{"compound": "NbAu8", "space_group": "I4/mmm", "method": "r²SCAN", "mean interband ε″ (800–2500 nm)": 48}
{"compound": "MgRhGe", "space_group": "Pnma", "method": "r²SCAN", "average Bader volume of Mg [Å3]": 6.0, "average Bader volume of Rh [Å3]": 22.8, "average Bader volume of Ge [Å3]": 20.0}
{"compound": "Y3Cu4Sn2Si2", "space_group": "Immm", "method": "r²SCAN", "unscreened Drude plasma energy [eV]": 3.02, "minimum Drude plasma frequency over polarization directions [eV]": 2.27, "lowest plasmon energy ħω_pl [eV]": 14.64, "solar absorptance α_s (opaque) [%]": 49, "T_lum (film thickness 10 nm) [%]": 24, "hyperbolic bandwidth [eV]": 0.00}
{"compound": "K2CaI4", "space_group": "Pbam", "method": "r2SCAN+rVV10", "distance between the nearest calcium and iodine atoms [Å]": 3.08, "distance between the nearest potassium and iodine atoms [Å]": 3.45}
{"compound": "RhIrZnIn", "space_group": "F-43m", "method": "r²SCAN", "distance between the nearest iridium and zinc atoms [Å]": 2.69, "distance between the nearest rhodium and indium atoms [Å]": 2.69, "distance between the nearest rhodium and zinc atoms [Å]": 2.69}
{"compound": "AuZn3", "space_group": "P63/mmc", "method": "r²SCAN", "CIELAB lightness L*": 82, "a* (CIELAB colour)": -4, "b*": -8, "C* value in CIELAB color space": 9}
{"compound": "DyI3", "space_group": "C2/m", "method": "r2SCAN+rVV10", "effective electron mass in the b direction [m_e]": 0.58, "electron effective mass along an axis tilted 10 degrees from [101] [m_e]": 0.71, "electron effective mass along an axis tilted 10 degrees from [10−1] [m_e]": 1.5}
{"compound": "ordered In0.75Al0.25Sb", "space_group": "I-42m", "method": "r2SCAN+rVV10", "distance between the nearest aluminum and antimony atoms [Å]": 2.67, "distance between the nearest indium and antimony atoms [Å]": 2.82}
{"compound": "Nb2Ru3Pd3", "space_group": "Pmmm", "method": "r²SCAN", "CIELAB lightness L*": 84, "a* (CIELAB colour)": 0.00, "b*": -1, "C* value in CIELAB color space": 1}
{"compound": "BaPtCd2", "space_group": "Cmcm", "method": "r²SCAN", "bulk modulus B_0 [GPa]": 45}
{"compound": "BaRh12Si6", "space_group": "R-3m", "method": "r²SCAN", "Re(ε) at 633 nm": 1.2, "Im(ε) at 633 nm": 18}
{"compound": "SrBiO2I", "space_group": "Cmcm", "method": "r²SCAN", "VB1–VB2 splitting [eV]": 0.42}
{"compound": "LiSr3AuO6", "space_group": "R-3c", "method": "r²SCAN", "effective mass of electrons in the (001) plane [m_e]": 4.1, "electron effective mass along c [m_e]": 5.2}
{"compound": "LaYRhZn", "space_group": "F-43m", "method": "r²SCAN", "remark": "metallic, and in good metals electrons carry most of the heat", "bulk modulus divided by modulus of rigidity": 3.41, "longitudinal sound velocity v_L [km s⁻¹]": 3.88, "transverse elastic wave velocity v_t [km s⁻¹]": 1.78, "Debye-averaged speed of sound [km s⁻¹]": 2.01, "Debye characteristic temperature [K]": 211, "amorphous limit of the lattice thermal conductivity [W/(m·K)]": 0.51}
{"compound": "YNi3Ga2", "space_group": "P6/mmm", "method": "r²SCAN", "hyperbolic bandwidth [eV]": 0.00, "mean interband ε″ (800–2500 nm)": 39}
{"compound": "MgNi4Au", "space_group": "F-43m", "method": "r²SCAN", "size of the spin moment per nickel atom with spin-orbit interaction included [μB]": 0.50, "total spin moment (SOC included) [μB per formula unit]": 1.79}